sodalite-type SiO2, element: O by DFT (r2SCAN) => mean O 1s core-level shift due to screening 3.81 eV